Simulation summary

Within HSE06 on r²SCAN geometries, the recoil ejection of Ge from the surface of pristine Si0.5Ge0.5(100) in the p(2×2) asymmetric-dimer configuration (kick 25° from the outward normal at a random open azimuth to the Ge atom, which has 2 Ge-Ge and 1 Ge-Si bonds to the surface and is outermost, 1.22 nm² cell at 0 K) (remark: not checked against measurements) is found to have a single-point removal energy of neutral Ge with no geometry optimization of 5.56 eV.
The recoil ejection of OH from the surface of α-quartz SiO2(0001) with 9.7 geminal silanols per nm² (OH with 1 O-Si bond to the surface given a translational kick straight out along the normal, its O starting 0.01 Å under the highest atom, in a 1.44 nm² cell at 0 K) was studied in RPBE on r²SCAN geometries (remark: not checked against measurements), where its neutral OH removal energy at frozen geometry equals 5.85 eV.
Within r²SCAN, the recoil ejection of H from the surface of clean Si(100)-p(2×2) (buckled dimers) + 5.1 HF/nm² (1.18 nm² slab at 0 K, outermost H launched along the outward normal, 1 bond to substrate Si) (remark: this method missed its lab check on differences between elements' cohesive energies) is found to have a single-point removal energy of neutral H with no geometry optimization of 3.51 eV.
The recoil ejection of H from the surface of structurally rearranged model of a-Si3N4 with F and NH species (1.16 nm² slab at 0 K, outermost H launched along the outward normal, 1 bond to substrate N) was studied in RPBE on r²SCAN geometries (remark: not checked against measurements; a learned potential made the glass), where its single-point removal energy of neutral H with no geometry optimization equals 4.84 eV.
The recoil ejection of Cl from the surface of amorphous HfO2 with 6.7 OH per nm², then modified (OH replaced by Cl: 0.8 per nm²) (1.19 nm² slab at 0 K, outermost Cl launched along the outward normal, 1 bond to substrate Hf) was studied in RPBE on r²SCAN geometries (remark: not checked against measurements; a learned potential made the glass), where its single-point removal energy of neutral Cl with no geometry optimization equals 5.34 eV.
The recoil ejection of MoO6S from the surface of monolayer of MoS2, then modified (added O: 5.7 per nm²) (MoO6S with 1 Mo-O bond to the surface given a translational kick straight out along the normal, its Mo starting 2.66 Å under the highest atom, in a 1.40 nm² cell at 0 K) was studied in HSE06 on r²SCAN geometries (remark: not checked against measurements), where its neutral MoO6S removal energy at frozen geometry equals 2.77 eV.
The recoil ejection of OH from the surface of hydroxylated α-Al2O3(1-102), with 4.1 terminal OH and 4.1 bridging OH per nm² (OH with 1 O-Al bond to the surface given a translational kick straight out along the normal, its O starting 0.75 Å under the highest atom, in a 1.22 nm² cell at 0 K) was studied in r²SCAN+rVV10 on r²SCAN geometries (remark: not checked against measurements), where its neutral OH removal energy at frozen geometry equals 6.26 eV.
The recoil ejection of O from the surface of initially bare TiN(100), then modified (N replaced by O: 8.4 per nm²) (kick along the outward normal to the O atom, which has 5 O-Ti bonds to the surface and lies 0.18 Å below the highest atom, 0.71 nm² cell at 0 K) was studied in r²SCAN+rVV10 on r²SCAN geometries (remark: not checked against measurements), where its single-point removal energy of neutral O with no geometry optimization equals 8.56 eV.